First-principles data

r2SCAN + spin-orbit coupling gives VMn2CoIr2Ga2 (P-4m2) a m_orb(Co) for M ∥ [110] of 0.024 Bohr magnetons.
r2SCAN + spin-orbit coupling gives Mn2ZrTe4 (C2/m) a μ_orb of Mn (spins ∥ [0.09 0 1]) of 0.040 Bohr magnetons and an orbital magnetic moment of manganese with spins along the b axis of 0.032 Bohr magnetons.
r2SCAN + spin-orbit coupling predicts that FeRh4Pt5 (Pmmm) has an orbital magnetic moment of iron with spins along the b axis of 0.075 Bohr magnetons and a Fe orbital moment for magnetization along the c axis of 0.098 Bohr magnetons.
r2SCAN + spin-orbit coupling predicts that Fe2CoPt6 (Fmmm) has a Fe orbital moment for magnetization along the c axis of 0.057 Bohr magnetons, a Co orbital moment for magnetization along the c axis of 0.024 Bohr magnetons, a μ_orb of Fe (spins ∥ a) of 0.057 Bohr magnetons and a μ_orb of Co (spins ∥ a) of 0.027 Bohr magnetons.
r2SCAN + spin-orbit coupling predicts that GdVO4 (I4_1/amd) has a Gd orbital moment for magnetization along the c axis of 0.014 Bohr magnetons and a μ_orb of Gd (spins ∥ a) of 0.014 Bohr magnetons.
r2SCAN + spin-orbit coupling predicts that Fe5As (C2/m) has a μ_orb of As (spins ∥ [−0.21 0 1]) of 0.003 Bohr magnetons and an orbital magnetic moment of arsenic with spins along the b axis of 0.002 Bohr magnetons.
r2SCAN + spin-orbit coupling predicts that MnPd7P2 (I4/mmm) has a Mn orbital moment for magnetization along the c axis of 0.013 Bohr magnetons and a μ_orb of Mn (spins ∥ a) of 0.013 Bohr magnetons.
r2SCAN + spin-orbit coupling predicts that HfCo4Ge2 (P4_2/mnm) has a Hf orbital moment for magnetization along the c axis of 0.015 Bohr magnetons and a μ_orb of Hf (spins ∥ a) of -0.001 Bohr magnetons.
r2SCAN + spin-orbit coupling predicts that Mn3Cu4Ge2 (P-62m) has a Mn orbital moment for magnetization along the c axis of 0.010 Bohr magnetons and a μ_orb of Mn (spins ∥ a) of 0.012 Bohr magnetons.
r2SCAN + spin-orbit coupling predicts that Hf2ZrCo (P4/mmm) has a Zr orbital moment for magnetization along the c axis of -0.001 Bohr magnetons, a μ_orb of Hf (spins ∥ a) of -0.006 Bohr magnetons and a μ_orb of Zr (spins ∥ a) of 0.003 Bohr magnetons.
r2SCAN + spin-orbit coupling gives Ti6Co5Rh (Immm) a Rh orbital moment for magnetization along the c axis of 0.014 Bohr magnetons and an orbital magnetic moment of rhodium with spins along the b axis of 0.013 Bohr magnetons.
r2SCAN + spin-orbit coupling predicts that Na4MnSbO6 (P1) has a μ_orb of Mn (spins ∥ [−0.78 1 −0.64]) of -0.022 Bohr magnetons and a μ_orb of Mn (spins ∥ [−0.75 0.47 1]) of -0.002 Bohr magnetons.
r2SCAN + spin-orbit coupling predicts that V2CoNi (P4/mmm) has a Co orbital moment for magnetization along the c axis of 0.040 Bohr magnetons.
r2SCAN + spin-orbit coupling gives Mg3MnAu4 (P4/mmm) a Mn orbital moment for magnetization along the c axis of -0.009 Bohr magnetons and a μ_orb of Mn (spins ∥ a) of -0.019 Bohr magnetons.
r2SCAN + spin-orbit coupling gives MgMnSn4 (I4/mcm) a Mn orbital moment for magnetization along the c axis of 0.035 Bohr magnetons and a μ_orb of Mn (spins ∥ a) of 0.035 Bohr magnetons.
r2SCAN + spin-orbit coupling gives Fe5B2 (Cmmm) a μ_orb of B (spins ∥ a) of -0.003 Bohr magnetons and a B orbital moment for magnetization along the c axis of -0.002 Bohr magnetons.